Calculated properties

According to rVV10, ordered Sn<sub>0.75</sub>Si<sub>0.25</sub> (space group I-42d) has a density of states within about 0.2 eV of the Fermi energy of 0.505 states/eV per atom.
According to DFT-r2SCAN, Pt7In3 (space group C2/m) (at 10 GPa) has a density of states within about 0.2 eV of the Fermi energy of 0.501 states/eV per atom.
At the DFT-PBEsol level, Sn<sub>2</sub>CuPd<sub>2</sub>Au (space group P3m1) (under uniaxial strain of +1% in the [1-100] direction) shows a density of states within about 0.2 eV of the Fermi energy of 0.315 states/eV per atom, an E<sub>strained</sub> − E<sub>unstrained</sub> of -0.051 meV/atom and an applied uniaxial stress (σ > 0 for tension) of -0.565 GPa.
At the OFR2 level, CaMg2Ge2 (space group I4/mmm) shows a density of states within about 0.2 eV of the Fermi energy of 0.318 states/eV per atom.
At the r2SCAN+rVV10 level, TiNb4 (space group C2/m) (+0.8% uniaxial strain along [100]) shows a density of states within about 0.2 eV of the Fermi energy of 1.318 states/eV per atom.
According to DFT-PBEsol, Ga<sub>3</sub>Co<sub>2</sub>Mn (space group P4/mmm) has a density of states within about 0.2 eV of the Fermi energy of 0.435 states/eV per atom, a spin polarization around the Fermi energy of -6.89 %, a polycrystalline shear modulus in the Voigt-Reuss-Hill approximation of 79.08 GPa, a Young's modulus (Voigt–Reuss–Hill average) of 206.2 GPa, a second-order elastic constant C<sub>11</sub> of 288.2 GPa and a second-order elastic constant C<sub>12</sub> of 107.1 GPa.
At the DFT-r2SCAN level, Nb4W2Ta3 (space group P-3m1) (remark: doubtful) shows a density of states within about 0.2 eV of the Fermi energy of 1.013 states/eV per atom.
At the MS-PBEl level, Sn<sub>2</sub>Cd<sub>2</sub>La<sub>3</sub> (space group Immm) shows a density of states within about 0.2 eV of the Fermi energy of 0.848 states/eV per atom.
According to DFT-r2SCAN, Cu<sub>6</sub>Ni (space group C2/m) (under uniaxial strain of +1.5% in the [010] direction) has a density of states within about 0.2 eV of the Fermi energy of 0.408 states/eV per atom, an E<sub>strained</sub> − E<sub>unstrained</sub> of 1.026 meV/atom and an applied uniaxial stress (σ > 0 for tension) of 1.857 GPa.
At the MS-B86bl level, MoCaF<sub>6</sub> (space group R-3m) shows a density of states within about 0.2 eV of the Fermi energy of 0.690 states/eV per atom, a spin polarization around the Fermi energy of 100 % and a maximum spin magnetic moment on a single atom of 1.738 Bohr magnetons.
At the DFT-PBEsol level, molybdenum sesquisulfide (space group P2<sub>1</sub>/m) (under uniaxial strain of +0.5% in the [010] direction) shows a density of states within about 0.2 eV of the Fermi energy of 0.433 states/eV per atom, an E<sub>strained</sub> − E<sub>unstrained</sub> of 0.250 meV/atom and an applied uniaxial stress (σ > 0 for tension) of 1.110 GPa.
At the DFT (LDA) level, chromium aluminum carbide (space group R3m) shows a density of states within about 0.2 eV of the Fermi energy of 0.859 states/eV per atom and an average Fermi velocity of 2.484 10⁵ m/s.
At the SCAN level, CaAg2Ge2 (space group I4/mmm) shows a density of states within about 0.2 eV of the Fermi energy of 0.289 states/eV per atom.
According to DFT-r2SCAN, SnMgSSe (space group P2/m) (under an applied pressure of 9 GPa) has a density of states within about 0.2 eV of the Fermi energy of 0.050 states/eV per atom.
According to DFT-r2SCAN, NiPd<sub>3</sub>Mo (space group C2/c) has a density of states within about 0.2 eV of the Fermi energy of 0.851 states/eV per atom.
According to DFT-r2SCAN, SnTa<sub>2</sub>Se<sub>4</sub> (space group Imm2) (+1.2% equibiaxial strain in (100)) has a density of states within about 0.2 eV of the Fermi energy of 0.365 states/eV per atom, an E<sub>strained</sub> − E<sub>unstrained</sub> of 2.081 meV/atom and an average in-plane stress (tensile positive) of 1.165 GPa.
At the vdW-DF-cx level, Ag<sub>3</sub>Li (space group Pm-3m) (remark: doubtful) shows a density of states within about 0.2 eV of the Fermi energy of 0.273 states/eV per atom.
According to BEEF-vdW, Ga<sub>2</sub>Hg<sub>2</sub>Sr (space group P4/nmm) (-2% equibiaxial strain in (110)) (remark: doubtful) has a density of states within about 0.2 eV of the Fermi energy of 0.357 states/eV per atom.
At the N12-SX level, InAl2N2Sb (space group P3m1) shows a density of states within about 0.2 eV of the Fermi energy of 0.146 states/eV per atom.
At the DFT (LDA) level, Sb<sub>2</sub>InSn (space group P4/mmm) (remark: doubtful: the k-mesh, or the interpolation on it, may be too coarse) shows a density of states within about 0.2 eV of the Fermi energy of 0.565 states/eV per atom and an average Fermi velocity of 7.991 10⁵ m/s.
According to DFT-r2SCAN, Pt<sub>3</sub>Fe<sub>3</sub>Mn<sub>2</sub> (space group R-3m) (lattice parameters set to Mn<sub>2</sub>Fe<sub>3</sub>Co<sub>3</sub> values) has a density of states within about 0.2 eV of the Fermi energy of 0.534 states/eV per atom, a spin polarization around the Fermi energy of -33.19 % and a maximum spin magnetic moment on a single atom of 3.448 Bohr magnetons.
According to DFT-PBEsol, RuPt4Ni3 (space group I4/mmm) has a density of states within about 0.2 eV of the Fermi energy of 1.608 states/eV per atom, a spin polarization around the Fermi energy of -33.29 %, a polycrystalline shear modulus in the Voigt-Reuss-Hill approximation of 114.6 GPa, a Young's modulus (Voigt–Reuss–Hill average) of 300.4 GPa, a second-order elastic constant C<sub>11</sub> of 379.5 GPa and a second-order elastic constant C<sub>12</sub> of 229.1 GPa.
At the DFT-PBEsol level, La2V2B3 (space group C2/m) (on the lattice of La2V2C3) shows a density of states within about 0.2 eV of the Fermi energy of 0.744 states/eV per atom.
At the HSE03 level, KCu4S3 (space group P4/mmm) (+2% biaxial strain in the (001) plane) (remark: doubtful: the k-mesh, or the interpolation on it, may be too coarse) shows a density of states within about 0.2 eV of the Fermi energy of 0.392 states/eV per atom.